First-principles data

MS2 gives the (010) surface of TiGeSi [Fdd2] (d<sub>slab</sub> = 10.8 Å) a calculated energy gap of 0.0 eV.

HSE06 hybrid DFT gives a (10-11) film of Sb (about 11 Å thick, with Bi for the outermost Sb) (remark: doubtful: a label or description may not fit the structure that was computed) a calculated energy gap of 0.0 eV.